Compound & Symmetry & System & Functional & Remark & Result \\
\hline
monoclinic AlMn$_3$Te$_6$ & Pm & 300 K & r2SCAN+rVV10 & metallic, and in good metals electrons carry most of the heat; the lattice part leaves out scattering by electrons, so may be too high & lattice thermal conductivity (a) 1.3 W/(m K); lattice thermal conductivity (b) 2.5 W/(m K); lattice thermal conductivity (c) 0.89 W/(m K) \\
Ba7Nb(BO3)6 & R-3 & at 300 K & r2SCAN & - & lattice thermal conductivity (a) 0.99 W/(m K); lattice thermal conductivity (b) 0.99 W/(m K); lattice thermal conductivity (c) 1.1 W/(m K) \\
Ba2HBr2F & P-4m2 & at 300 K & r2SCAN+rVV10 & - & lattice thermal conductivity (a) 3.7 W/(m K); lattice thermal conductivity (b) 3.7 W/(m K); lattice thermal conductivity (c) 2.5 W/(m K) \\
triclinic CoCrF$_6$ & P$\bar{1}$ & 600 K & r2SCAN+U & - & lattice thermal conductivity (a) 4.0 W/(m K); lattice thermal conductivity (b) 4.3 W/(m K); lattice thermal conductivity (c) 5.7 W/(m K) \\
monoclinic O$_4$ScY & Cm & 300 K & r2SCAN & - & lattice thermal conductivity (a) 14 W/(m K); lattice thermal conductivity (b) 12 W/(m K); lattice thermal conductivity (c) 11 W/(m K) \\
rhombohedral CsPt$_2$Se$_3$ & R$\bar{3}$m & 600 K & r2SCAN+rVV10 & - & lattice thermal conductivity (a) 1.7 W/(m K); lattice thermal conductivity (b) 1.7 W/(m K); lattice thermal conductivity (c) 0.31 W/(m K) \\
La2Te2S & Cmc21 & at 300 K & r2SCAN+rVV10 & - & lattice thermal conductivity 1.7 W/(m K); isotopically pure lattice thermal conductivity 1.7 W/(m K); lattice thermal conductivity in 100 nm grains 1.3 W/(m K); lattice thermal diffusivity 1.4 mm²/s; isochoric heat capacity 1.20 MJ/(m³ K); heat capacity weighted anharmonic linewidth percent of frequency 1.3 \\
hexagonal AgBaSb & P6$_3$/mmc & 300 K & r2SCAN+rVV10 & - & lattice thermal conductivity (a) 3.5 W/(m K); lattice thermal conductivity (b) 3.5 W/(m K); lattice thermal conductivity (c) 2.6 W/(m K) \\
CrVO4-type vanadium(III) phosphate & Cmcm & 300 K & r2SCAN+U & - & lattice thermal conductivity (a) 26 W/(m K); lattice thermal conductivity (b) 20 W/(m K); lattice thermal conductivity (c) 18 W/(m K) \\
triclinic Ac$_2$BiIrO$_8$ & P$\bar{1}$ & 600 K & r2SCAN & - & lattice thermal conductivity (a) 1.9 W/(m K); lattice thermal conductivity (b) 3.1 W/(m K); lattice thermal conductivity (c) 4.1 W/(m K) \\
tetragonal MnO$_4$Ru & I4$_1$md & 300 K & r2SCAN+U & - & lattice thermal conductivity (a) 26 W/(m K); lattice thermal conductivity (b) 26 W/(m K); lattice thermal conductivity (c) 36 W/(m K) \\
SrLu2O4 & Fd-3m & at 300 K & r2SCAN & - & lattice thermal conductivity 12 W/(m K); isotopically pure lattice thermal conductivity 12 W/(m K); lattice thermal conductivity in 100 nm grains 5.8 W/(m K); lattice thermal diffusivity 5.7 mm²/s; isochoric heat capacity 2.18 MJ/(m³ K); heat capacity weighted anharmonic linewidth percent of frequency 1.8 \\
trigonal FeLaO$_6$Te & P$\bar{3}$1c & 600 K & r2SCAN+U & - & lattice thermal conductivity (a) 3.3 W/(m K); lattice thermal conductivity (b) 3.3 W/(m K); lattice thermal conductivity (c) 2.8 W/(m K) \\
LiNiAsO4 & Pnma & at 300 K & r2SCAN+U & - & lattice thermal conductivity (a) 3.7 W/(m K); lattice thermal conductivity (b) 5.5 W/(m K); lattice thermal conductivity (c) 4.7 W/(m K) \\
orthorhombic Ga$_3$In$_2$P$_3$S$_3$ & Pmm2 & 600 K & r2SCAN & - & lattice thermal conductivity (a) 4.9 W/(m K); lattice thermal conductivity (b) 1.6 W/(m K); lattice thermal conductivity (c) 2.5 W/(m K) \\
LaZnAsO & R-3m & at 300 K & r2SCAN & - & lattice thermal conductivity (a) 8.2 W/(m K); lattice thermal conductivity (b) 8.2 W/(m K); lattice thermal conductivity (c) 4.3 W/(m K) \\